First-principles data

Task: estimate the DFT-PBEsol result for Mg₂VO₃ (magnesium vanadium oxide) (No. 71) (-2% [010] uniaxial strain).
Answer: mean electron mass 0.41 electron masses

Task: estimate the DFT (r2SCAN) result for SiO₂ (No. 14) (-2.25% biaxial strain in (100), no Poisson relaxation).
Answer: mean electron mass 0.56 electron masses
In the lab, SiO2 (amorphous) shows an electron mass of 0.5 m_e (film, tunnelling effective mass, thermally grown thin oxide, Fowler-Nordheim tunnelling).

Task: estimate the DFT (LDA) result for Ga₅Al₃TeSe₇ (No. 156) (-2.25% biaxial strain in (0001), no Poisson relaxation) (remark: doubtful: the gap is so narrow that the bands may be inverted).
Answer: mean electron mass 0.52 electron masses

Q: What does vdW-DF give for CaSe₂O₅ (No. 15) (remark: doubtful)?
A: The mean electron mass is 1.73 electron masses.

Task: estimate the MS1 result for SrMgSn₂O₆ (strontium magnesium tin oxide) (No. 146).
Answer: mean electron mass 0.31 electron masses

Q: What does DFT-PBEsol give for Li₃NbO₄ (lithium niobium oxide) (No. 13)?
A: The mean electron mass is 1.61 electron masses.

Task: estimate the DFT-PBEsol result for chalcopyrite CuBSe₂ (No. 122) (-0.5% (100) biaxial strain).
Answer: mean electron mass 0.42 electron masses

Q: What does TASK give for Te₂O₂SeS (No. 6) (+2% (001) biaxial strain)?
A: The mean electron mass is 0.31 electron masses.

Task: estimate the mBJ result for BaSr₂Ti₃O₉ (barium strontium titanium oxide) (No. 164) (+1.6% [11-20] uniaxial strain) (remark: doubtful: the result may have an error that comes from the set-up or the analysis).
Answer: mean electron mass 0.79 electron masses

Q: What does HSE06+D3 give for RhTeCl (No. 12) (shear strain of +1.2% between the [001] and [010] directions) (remark: doubtful)?
A: The mean electron mass is 0.46 electron masses.

Task: estimate the hybrid DFT (HSE06) result for LaSH (No. 187) (under 9 GPa).
Answer: mean electron mass 0.32 electron masses

Task: estimate the hybrid DFT (HSE06) result for MgB₂O₄ (No. 87).
Answer: mean electron mass 0.63 electron masses

Task: estimate the hybrid DFT (HSE06) result for Ag₃TlZrS₄ (silver thallium zirconium sulfide) (No. 215) (+0.5% (001) biaxial strain) (remark: doubtful).
Answer: mean electron mass 0.64 electron masses

Q: What does DFT (r2SCAN) give for Y₂S₂Se (No. 12)?
A: The mean electron mass is 0.48 electron masses.

Q: What does optB88-vdW give for C₂H₃AgClN (No. 11) (under 0.5 GPa)?
A: The mean electron mass is 1.82 electron masses.

Task: estimate the MN15-L result for SiCl₄ (No. 217) (under 0.5 GPa).
Answer: mean electron mass 0.58 electron masses

Task: estimate the hybrid DFT (HSE06) result for intermetallic BeTiIrAl (No. 216).
Answer: mean electron mass 2.56 electron masses

Q: What does SCAN give for Hf₃TiO₈ (hafnium titanium oxide) (No. 115)?
A: The mean electron mass is 1.40 electron masses.

Q: What does DFT (LDA) give for ZnAt₂ (No. 122) (remark: doubtful: it relaxed to a cell whose proportions differ from the given one's by over 8%)?
A: The mean electron mass is 0.15 electron masses.

Task: estimate the DFT (LDA) result for BiN₂F₅ (No. 71).
Answer: mean electron mass 2.01 electron masses

Q: What does r²SCAN+D3(BJ) give for C₁₀H₄N₂S₂ (No. 2) (-1% (010) biaxial strain) (remark: doubtful)?
A: The mean electron mass is 1.97 electron masses.

Q: What does r²SCAN+D3(BJ) give for Ga4TeSe3 (Cm)?
A: The mean electron mass is 0.18 electron masses.

Task: estimate the TASK result for Sc₂Zn₂O₅ (scandium zinc oxide) (No. 164).
Answer: mean electron mass 0.53 electron masses

Q: What does DFT (r2SCAN) give for CoTeBr (No. 156)?
A: The mean electron mass is 1.79 electron masses.

Task: estimate the DFT-PBEsol result for Pb₂SnMgTe₄ (lead tin magnesium telluride) (No. 12).
Answer: mean electron mass 0.19 electron masses

Task: estimate the HSE06+D3 result for CSe₂ (No. 136) (shear strain of +0.75% between the [110] and [001] directions).
Answer: mean electron mass 1.23 electron masses

Task: estimate the DFT (r2SCAN) result for NaAu₃ZrTe₄ (sodium gold zirconium telluride) (No. 111) (-2.4% (100) biaxial strain) (remark: doubtful).
Answer: mean electron mass 0.57 electron masses

Q: What does MVS give for Au₂CdSiS₃Se (No. 8)?
A: The mean electron mass is 0.43 electron masses.

Q: What does DFT-PBEsol give for intermetallic LiLuNiPb (No. 216) (+1% (001) biaxial strain) (remark: doubtful)?
A: The mean electron mass is 0.68 electron masses.

Q: What does DFT (r2SCAN) give for Mg₂PbCl₆ (magnesium lead chloride) (No. 162)?
A: The mean electron mass is 0.89 electron masses.

Task: estimate the DFT (r2SCAN) result for 3R-AgGaO₂ (+2.25% biaxial strain in (0001), no Poisson relaxation).
Answer: mean electron mass 0.33 electron masses

Task: estimate the OFR2 result for K2TeCl4Br2 (I4/mmm).
Answer: mean electron mass 0.47 electron masses